Crystal; Symmetry; Case; Functional; Remark; Result
In-Ga-Zn oxide (amorphous, 3:2:1 metal atomic ratio); -; O atom (neighbours Ga at 1.93 Å (which has 5 O), Ga at 1.95 Å (5 O), In at 2.27 Å (6 O), In at 2.47 Å (6 O)), no defects, quench #7; LAK ΔSCF on r²SCAN geometries; "not checked against measurements; a learned potential made the glass"; O 1s core-level shift (CLS) from the mean O binding energy in the pristine film 0.08 eV
amorphous In-Ga-Zn oxide (In:Ga:Zn = 5:1:6); -; "O atom (neighbours Zn at 1.90 Å (which has 4 O), Zn at 2.01 Å (5 O), In at 2.06 Å (5 O); 3.16 Å from the defect) at an O vacancy holding one H (charge -1; as H on metal; the missing O was bonded to 3 In and 1 Zn; nearest metals Zn at 1.7 Å, In at 1.9 Å, In at 2.7 Å, Zn at 3.1 Å and In at 3.2 Å)"; LAK ΔSCF on r²SCAN geometries; "not checked against measurements; a learned potential made the glass; metals trap two of the electrons, and in HSE06 such forms are almost never as stable as charge +1; without the cell's charged background, about 0.2 eV higher per unit of positive charge"; O 1s core-level shift (CLS) from the mean O binding energy in the pristine film -0.99 eV
hafnium orthosilicate; No. 141; yttrium–hydrogen complex (Y_{Hf}–H_{i}), charge 0, atom: O with 1 H at 0.99 Å, 1 Si at 1.69 Å, 1 Y at 2.35 Å and 1 Hf at 2.42 Å, 1.0 Å from the defect; HSE06 ΔSCF on r²SCAN geometries; such values missed their lab check; O 1s core-level binding energy shift from the defect-free crystal 2.42 eV
amorphous In-Zn oxide (In:Zn = 1:1); -; O atom (neighbours Zn at 1.92 Å (which has 4 O), Zn at 2.00 Å (5 O), In at 2.09 Å (5 O), Zn at 2.16 Å (6 O)), defect-free, quenched sample 6; HSE06 ΔSCF on r²SCAN geometries; "not checked against measurements; a learned potential made the glass"; O 1s core-level shift (CLS) from the mean O binding energy in the pristine film -0.23 eV
indium zinc oxide (amorphous, 5 In per 1 Zn); -; "O atom (of a hydroxyl; neighbours In at 2.05 Å (which has 4 O), In at 2.18 Å (6 O); H at 0.978 Å; 0.98 Å from the defect) at interstitial H (charge -1; as a hydroxyl; nearest metals In at 2.7 Å, In at 2.7 Å, In at 2.9 Å, In at 3.3 Å and In at 3.3 Å)"; LAK ΔSCF on r²SCAN geometries; "a learned potential made the glass; metals trap two of the electrons, and in HSE06 such forms are almost never as stable as charge +1; includes a lasting rearrangement of the glass; without the cell's charged background, about 0.2 eV higher per unit of positive charge"; O 1s core-level shift (CLS) from the mean O binding energy in the pristine film 1.70 eV
beta-Ga2O3; C2/m; Re on Ga's site, charge +4, on the Ga site with 4 O at 1.84 to 1.87 Å, atom: O with 1 Re at 1.74 Å, 1.7 Å from the defect; r²SCAN ΔSCF; "such values missed their lab check; less sure, as charge may have moved towards the hole"; "O 1s XPS chemical shift vs. the equivalent site in the defect-free crystal 2.78 eV; O 1s core-level binding energy shift relative to the average over O sites in the perfect crystal 2.88 eV; screening contribution to the O 1s binding-energy shift with respect to the corresponding site in the pristine crystal -0.80 eV"
indium zinc oxide (amorphous, 1 In per 2 Zn); -; "O atom (of a hydroxyl; neighbours Zn at 1.99 Å (which has 4 O), Zn at 2.00 Å (4 O), Zn at 2.15 Å (4 O); H at 0.987 Å; 0.99 Å from the defect) at interstitial H (charge +1; as a hydroxyl; nearest metals Zn at 2.3 Å, Zn at 2.5 Å, Zn at 2.5 Å, In at 2.6 Å and Zn at 2.7 Å)"; HSE06 ΔSCF on r²SCAN geometries; "a learned potential made the glass; without the cell's charged background, about 0.2 eV higher per unit of positive charge"; O 1s core-level shift (CLS) from the mean O binding energy in the pristine film 1.13 eV
(-111)-oriented monoclinic HfO2 after surface hydroxylation (2.3 × 10¹⁴ terminal and 2.3 × 10¹⁴ bridging OH groups/cm²); -; "O atom (in C4H11O3Si; bonded to H and Si) of the adsorbed product of the step O-Si(OEt)3* + H2O → O-Si(OH)(OEt)2* + EtOH (earlier: Si(OEt)4 binds at O-H and loses OEt as EtOH), areal coverage of 0.76 per square nanometer"; HSE06 ΔSCF on r²SCAN+rVV10 geometries; "not checked against measurements; the product may have lower forms"; O 1s BE shift from O with 2 bonded H neighbors in H2O vapor -2.98 eV